Simulation summary

Task: estimate the PBEsol on HSE06 geometries result for a Mg dopant on a Si site neighboring a Sc dopant on a Si site (Mg<sub>Si</sub>–Sc<sub>Si</sub>) in 4H-SiC (#186) (4H polytype, charge -1, spin 1, on the hexagonal site of Si and the quasi-cubic site of Si, about C1 symmetry, nucleus: Sc with 4 C at 2.10 to 2.18 Å, part of the defect, 2.1 Å from the atom with the most spin) (remark: transition-metal guests' couplings missed their lab check; the ground state is unsure).
Answer: a<sub>iso</sub>(⁴⁵Sc) 1.20 MHz and axial ⁴⁵Sc HFC parameter b (A<sub>∥</sub> = A<sub>iso</sub> + 2b) 12.6 MHz

Q: What does HSE06+D3(BJ)//r2SCAN+rVV10 give for one zinc atom adsorbed on the bare (0001) face of β-phase Si<sub>3</sub>N<sub>4</sub> (remark: the same calculation in r2SCAN+rVV10 missed its lab check on metal adatoms; the adatom is metastable, as it's lower once it enters or rearranges the surface; it lies within the top layers, so is no ordinary adatom; the surface is metastable, as it has a lower form)?
A: The adatom adsorption energy, E<sub>ads</sub> = E(slab+atom) − E(slab) − E(atom) is -1.744 eV.

Task: estimate the DFT (r2SCAN) result for interstitial B at the coincidence interface of tetragonal MoSi2(110) with N-terminated wurtzite AlN(000-1) (one solute atom per 0.71 nm², matched at 4:9 surface cells, rotated by 0.1°, AlN strained by -2.8% and -3.1%) (remark: this method missed its lab check; an idealized interface, with no sites tried inside the AlN; the fracture surfaces are metastable; the conductor would break within itself first).
Answer: Rice-Wang ΔW<sub>sep</sub> per solute, solute retained on the cleaved MoSi<sub>2</sub> surface (< 0 embrittling) -0.32 eV and W<sub>sep</sub>(segregated) − W<sub>sep</sub>(clean) per unit area, solute on the MoSi<sub>2</sub> fracture surface -0.07 J/m^2

Task: estimate the harmonic transition-state theory on RPBE//rev-vdW-DF2 result for the reaction Mo(PhMe)2* → Mo(PhMe)* + PhMe* on Mo(110) precovered with 9.1 H per nm² (1.75 nm² surface supercell) (remark: the path may rise further; any barrier to entering the layer is left out; only an estimate, as no saddle converged; may be too fast, as any rise to the separated fragments isn't counted).
Answer: log10(reaction probability per collision from the gas) at 300 °C, site blocking by the layer ignored -15.0

Q: What does BEEF-vdW on rev-vdW-DF2 geometries give for an ordered monolayer of the thiol C12H26S (R-SH → RS* + H*, R = dodecyl, H* on a surface anion) on unfunctionalized RuO<sub>2</sub>(110) (molecular coverage 3.4 nm⁻², 2 per periodic cell) (remark: this kind of calculation missed its lab check; r2SCAN+rVV10's magnetism here may be an artefact; such changes were mostly too negative; without spin, though the layer may be magnetic)?
A: The ΔWF upon coating is -0.81 eV.

Q: What does PBE0-D3(BJ) on r2SCAN+rVV10 geometries give for the reaction As-As + HF → As-F + H-As of one molecule with one As-As bond in non-crystalline As<sub>2</sub>Se<sub>3</sub> (lowest among the bonds of this kind examined) (remark: barely checked against measurements; a learned potential made the glass; probably about 0.2 eV too low, to judge by coupled cluster on molecules)?
A: The relative TS energy ΔE<sub>TS</sub> (w.r.t. the gas-phase reactant and guest-free glass) is 0.92 eV.

Q: What does hybrid DFT (HSE06) give for a N dopant on an O site neighboring a Na dopant on a Mg site (N<sub>O</sub>–Na<sub>Mg</sub>) in MgO (#225) (charge +1, spin 1/2, about Cs symmetry, nucleus: N with 1 O at 1.46 Å, 4 Mg at 1.96 to 2.38 Å and 1 Na at 2.70 Å, part of the defect and with the most spin) (remark: this charge is never the stable one)?
A: The N<sub>p</sub>↑ − N<sub>p</sub>↓ in the atom's PAW sphere is 0.502 electrons.

Task: estimate the DFT (r2SCAN) result for an O atom (bonded to 2 In and 2 Zn; to 3 In and 2 Zn without the defect; 3.25 Å from the defect) at interstitial H (charge +1; as a hydroxyl; nearest metals Ga at 2.3 Å, In at 2.5 Å, Ga at 2.8 Å, In at 2.9 Å and Zn at 3.0 Å) in amorphous In-Ga-Zn oxide (In:Ga:Zn = 5:1:3) (remark: not checked against measurements; a learned potential made the glass; includes a lasting rearrangement of the glass; without the cell's charged background, about 0.2 eV higher per unit of positive charge; with the core hole its sign may differ).
Answer: initial-state O 1s binding energy relative to the average for oxygen in the defect-free film -0.02 eV and O 1s binding energy shift in the initial-state approximation, relative to the same atom without the defect -0.34 eV